Calculated properties

We ran DFT (PBEsol) on a neutral Tl vacancy defect (Vac_{Tl}) (site 1 of 2) in monoclinic Tl2ZnI4 in P21 (28-atom supercell, referenced to the pure elements) and found that its E_f is 1.9 eV.

We ran PET-MAD-S 1.6 (machine-learned potential) on a neutral Ta vacancy defect (Vac_{Ta}) (site 1 of 3) in orthorhombic Ta5NbW6 in Immm (24-atom supercell, referenced to the pure elements) and found that its E_f is 4.8 eV.

We ran DFT-LDA on a neutral Ga vacancy defect (Vac_{Ga}) (next to 2 Ga and 4 Zn) in rhombohedral Zn3Ga5 in R-3m (Ga-rich environment, 32 atoms per supercell) (remark: doubtful: it includes the strain energy of another functional's geometry) and found that its E_f is 0.2 eV.

When a neutral Ta vacancy (site 4 of 4) in Ta4WTe10 in Cm (45-atom cell, from the pure elements) is calculated with mBEEF (remark: doubtful: it includes the strain energy of another functional's geometry), the E_f is 2.8 eV.